- anosovite-type Ta₃N₅, point defect Re_Ta, Wyckoff position 8f, coordinated by 6 N at 2.09 Å on average: hybrid DFT (HSE06) nearest-neighbour distance dNN of Re (neighbour: N), charge -1 2.01 angstrom, off-centre displacement of the Re atom at charge -1 0.06 angstrom